With hybrid DFT (HSE06), we obtain for Mn_Si in 3C-SiC a shortest Mn–C separation, defect charge -2 of 2.06 Å and a Δr(Mn) from the lattice site, q = -2 of 0.00 Å.